Simulation summary

We ran LAK on r2SCAN geometries on the nearest metal to an H on metal at an O vacancy holding one H (charge -1; with two electrons trapped on metals) in low-density a-InGaZnO₄ (ρ = 4.75 g/cm³) (remark: such values missed their lab check, which had only other elements; a learned potential made the glass; some sites may ionize in a larger cell; some sites aren't minima in HSE06; most sites are probably less stable than at charge +1) and found that its size of the quadrupole coupling C_Q of ¹¹⁵In (mean over 4 sites where that is In) is 237 MHz, its size of the quadrupole coupling C_Q of ¹¹⁵In (lowest of 4 sites where that is In) is 86 MHz, its size of the quadrupole coupling C_Q of ¹¹⁵In (highest of 4 sites where that is In) is 412 MHz and its scatter (1σ) of the size of the quadrupole coupling C_Q of ¹¹⁵In (over 4 sites where that is In) is 153 MHz.